Simulation summary

Formula & Symmetry & Functional & Bulk modulus [GPa] \\
\hline
W$_{2}$Ce$_{2}$Si$_{2}$C & C2/m & r2SCAN meta-GGA & 124 \\
Pt2Bi5 & C2/c & r²SCAN+rVV10 & 76 \\